First-principles data

Compound, Space group, System, Functional, Remark, Result
trigonal In2B2NSb3, P3m1, -, DFT (PBEsol), without LO-TO splitting, highest zone-center phonon 594 cm-1
tetragonal RhIrMo2, P4/mmm, +1.6% (001) biaxial strain, MS2, -, volume 14.8 Å³/atom